With PBEsol ΔSCF on HSE06 geometries, we obtain for an Al atom (bonded to 3 O at 1.75 to 1.77 Å and 1 N at 1.88 Å; bonded to the added N; 1.8 Å into the amorphous Al2O3 from the interface) at an O vacancy with 2 N in place of 2 O beside it (charge +3; spin moment 1 μB; 0.5 Å into the amorphous Al2O3 from the interface) in a stack of amorphous InGaZnO$_{4}$ capped with amorphous Al$_{2}$O$_{3}$ (remark: atoms' shifts narrowly missed their lab check; one small model of the interface; includes a wider rearrangement of the stack; an unsure alignment; atoms move off their sites; the frozen core made Al's shifts 12% off in test molecules) an initial-state term of the Al 2p XPS chemical shift, measured from the mean peak position within the amorphous Al$_{2}$O$_{3}$ layer of the model without the defect of 0.81 eV and a final-state shift ΔE$_{FS}$(Al 2p) vs. the mean line inside a-Al$_{2}$O$_{3}$ without the defect of -0.26 eV.